crystal	case	functional	remark	result
silanol-terminated alpha-cristobalite SiO$_{2}$ (101) surface, 4.9 OH nm⁻², all single silanols	etch step (*NH)3SiF + H2O(g) → (*NH)2SiF(OH) + *NH2 (H2O breaking the Si-N back bond; NH in place of three of the site's O neighbours), in-plane supercell area: 1.63 nm2	rev-vdW-DF2//r2SCAN+rVV10	r2SCAN+rVV10 missed its lab check on barriers	barrier height measured from the adsorbed state 1.44 eV; relative energy of the transition state, with the separated reactants as zero 0.77 eV; activation barrier in the reverse direction 0.71 eV
H:Si(001)-2×1	reaction Ga(CH3)3(g) + H* → Ga(CH3)2* + CH4(g) (exchange with a surface group; the two bonds swap partners) at a surface Si atom, computational cell spanning 2.36 nm^2	HSE06-D3(BJ)//r2SCAN+rVV10 with a CCSD(T) cluster correction	not checked against measurements	intrinsic activation energy (adsorbed state to transition state) 1.31 eV; energy of the activated complex with the isolated reactants taken as zero 0.80 eV; back-reaction barrier from the surface-bound products 1.94 eV; overall energy barrier including desorption (largest rise from any state to a subsequent one) 1.31 eV